DFT results

PBEsol gives tetragonal ZrSc$_{7}$Sb$_{4}$ (zirconium scandium antimonide) [I$\bar{4}$2m] a mean atomic volume of 22.4 A^3/atom.

HSE06 gives cubic Zr-V-W compound ZrV$_{4}$W [F$\bar{4}$3m] a mean atomic volume of 15.0 A^3/atom.